Computed values

Crystal; Symmetry; Functional; G_VRH [GPa]; E_Hill [GPa]; Voigt-Reuss-Hill Poisson ratio ν_VRH; Longitudinal acoustic velocity (polycrystalline average) [km/s]; Transverse sound velocity vt of the polycrystalline aggregate [km/s]; Debye temperature from elastic constants [K]
orthorhombic NbVMo2B4; Amm2; MACE-MPA-0 (machine-learned potential); 195.0; 486.0; 0.246; 8.730; 5.066; 767.9